Compound, Symmetry, Case, Theory, Longest Si–neighbour distance in the first coordination sphere [Å], Average transverse strain [%]
ordered Sn0.5Si0.5O2, P2, uniaxial [010] strain of +2%, r²SCAN, 1.644, -0.381